- YTi2TaO8 (I-4m2): PBEsol θD from elastic constants 486.1 K
- K4H2ClBr (No. 10): PBEsol θD from elastic constants 224.9 K
- TaSbO5 (P4/n): PBEsol θD from elastic constants 351.6 K
- inverse Heusler Mn2FeAl: PBEsol (remark: doubtful) θD from elastic constants 501.8 K
- LiSbS2 (No. 62): rVV10 θD from elastic constants 238.5 K
- Pd4AuIn (C2/m): PBEsol θD from elastic constants 265.8 K
- AuSn2In (P4/mmm): PBEsol θD from elastic constants 100.9 K
- TlHSiF6 (No. 1): PBEsol θD from elastic constants 129.9 K